amorphous gallium zinc oxide with an atomic Ga:Zn ratio of 5:1, O atom (neighbours Ga at 1.86 Å (which has 4 O), Ga at 1.92 Å (5 O), Zn at 2.09 Å (5 O), Ga at 2.20 Å (6 O)), pristine, quenched model 3, 1 eV broadening, energies calibrated against the measured ZnO peak; LAK with a full core hole on r2SCAN geometries (remark: not checked against measurements; a learned potential made the glass); peak cross-section of the O K-edge absorption (1st of 4 peaks) 1.19 Mb; peak cross-section of the O K-edge absorption (2nd of 4 peaks) 0.78 Mb; peak cross-section of the O K-edge absorption (3rd of 4 peaks) 0.76 Mb; peak cross-section of the O K-edge absorption (4th of 4 peaks) 0.41 Mb
amorphous gallium zinc oxide with an atomic Ga:Zn ratio of 2:1, O atom (neighbours Ga at 1.86 Å (which has 4 O), Zn at 1.98 Å (4 O), Zn at 2.00 Å (5 O)), pristine, quenched model 3, 1 eV broadening, energies calibrated against the measured ZnO peak; r2SCAN with half a core hole (remark: not checked against measurements; a learned potential made the glass); peak cross-section of the O K-edge absorption (1st of 3 peaks) 0.99 Mb; peak cross-section of the O K-edge absorption (2nd of 3 peaks) 0.93 Mb; peak cross-section of the O K-edge absorption (3rd of 3 peaks) 0.61 Mb
amorphous gallium zinc oxide with an atomic Ga:Zn ratio of 1:2, O atom (neighbours Zn at 1.90 Å (which has 4 O), Ga at 1.97 Å (5 O), Zn at 2.02 Å (4 O), Zn at 2.24 Å (4 O)), pristine, quenched model 2, 1 eV broadening, energies calibrated against the measured ZnO peak; LAK with a full core hole on r2SCAN geometries (remark: not checked against measurements; a learned potential made the glass); peak cross-section of the O K-edge absorption (1st of 4 peaks) 1.22 Mb; peak cross-section of the O K-edge absorption (2nd of 4 peaks) 0.69 Mb; peak cross-section of the O K-edge absorption (3rd of 4 peaks) 0.47 Mb; peak cross-section of the O K-edge absorption (4th of 4 peaks) 0.40 Mb
amorphous In-Ga-Zn oxide (In:Ga:Zn = 1:3:2), O atom (neighbours Ga at 1.79 Å (which has 4 O), Ga at 1.86 Å (4 O), Ga at 2.02 Å (5 O)), defect-free, quenched sample 6, 1 eV broadening, energy scale calibrated to ZnO's measured peak; r2SCAN with half a core hole (remark: not checked against measurements; a learned potential made the glass); peak cross-section of the O K-edge absorption (1st of 2 peaks) 1.35 Mb; peak cross-section of the O K-edge absorption (2nd of 2 peaks) 0.88 Mb